r2SCAN gives a substitutional Ag impurity at the Ni site (site 2 of 2) in MnNi6Sb (P-6m2) (1/18 substitution) (remark: not the ground state) a density of states N(E) averaged over approximately EF ± 0.4 eV of 0.733 states/eV per atom, a spin polarization near the Fermi level of -38.12 %, a total spin magnetic moment of the cell of 18.79 μ_B and a largest single-site spin moment (m_max) of 3.910 μ_B.
MS-PBEl predicts that a substitutional Ge impurity at the In site in Cu3Au-type Ni3In (dopant: Ge, 12.5%) has a density of states N(E) averaged over approximately EF ± 0.4 eV of 0.676 states/eV per atom, a spin polarization near the Fermi level of -43.70 %, a total spin magnetic moment of the cell of 7.308 μ_B and a largest single-site spin moment (m_max) of 0.361 μ_B.
PBEsol gives a neutral C-on-N antisite in a sheet of NiCuC4N4 (20-atom cell) a total spin magnetic moment of the cell of 1 μ_B and a largest single-site spin moment (m_max) of 0.621 μ_B.
PET-MAD-S 1.6 (machine-learned potential) gives Hg4ZnSe2Te3 (R3m) (remark: without LO-TO splitting) an ω_max(Γ) of 185 1/cm.
HSE06 predicts that Mg6La3Zn3AsP8 (P-62m) (middle pair) has a d_min(As–As) of 7.097 Å.
r2SCAN predicts that a neutral native Sb interstitial in Zr3Ti3GaSb2 (P-62m) (supercell of 27 atoms) has a max. displacement of host atoms of 1.553 Å.
r2SCAN gives Al substituting for Hg in CuHgF5 (C2/m) (1 in 4) a total spin magnetic moment of the cell of 1 μ_B and a largest single-site spin moment (m_max) of 1.141 μ_B.
TM gives neutral antisite Al on the Ti sublattice in TiAl3 (titanium trialuminide) (R-3m) (supercell of 36 atoms) a density of states N(E) averaged over approximately EF ± 0.4 eV of 0.499 states/eV per atom.
HSE06 gives the (010) surface of Sc3NO3 (P21/m) (4.7 Å film) a theoretical lowest direct bandgap of 3.416 eV.
HSEsol gives the (11-20) face of hexagonal perovskite cesium trichlorovanadate(II) (7.2 Å thick layer) (remark: not the ground state) a VBM depth below vacuum of 4.64 eV.
HSE06 gives In6P5As (C2) a cell volume per atom of 26.1 Å³ per atom.
optB88-vdW gives La substituting for Y in Y2IrAl3 (P63/mmc) (1 in 12) a density of states N(E) averaged over approximately EF ± 0.4 eV of 0.588 states/eV per atom.